Simulation summary

Compound & Symmetry & Case & Theory & Remark & Average electron effective mass [m_0] \\
\hline
triclinic In2AsO5 & P-1, #2 & - & DFT (LDA) & - & 0.60 \\
trigonal Sn4TeS3Se4 & P3m1, #156 & atomically thin sheet, layer count 2 & revPBE+D3(BJ) & - & 0.34 \\
MgZnCl4 & P2/m & - & PBE+D3(BJ) & - & 0.47 \\
ScIn3O6 & R3 & - & DFT-r2SCAN & - & 0.29 \\
tetragonal LiSbO2 & P4mm, #99 & - & rev-vdW-DF2 & - & 0.89 \\
HfZr3Sn4S16 & P2/m & - & DFT-PBEsol & doubtful: the result may have an error that comes from the set-up or the analysis & 0.29 \\
trigonal Al5InP6 & P31m, #157 & - & PBE+D3 & - & 0.34 \\
rhombohedral GeSb2Se2Te2 & R3m, #160 & - & DFT (LDA) & doubtful: the gap is so narrow that the bands may be inverted & 0.11 \\
tetragonal Ba2ZrTiO6 & P4mm, #99 & - & DFT-PBE & - & 0.67 \\
monoclinic Sb4S3Se3 & P21/m, #11 & - & DFT-r2SCAN & - & 0.34 \\
cubic CsRbCd2Br6 & Fm-3m, #225 & - & DFT-PBE & - & 0.16 \\
monoclinic SnGeO4 & Pc, #7 & - & r²SCAN+D3(BJ)-ATM & - & 0.43 \\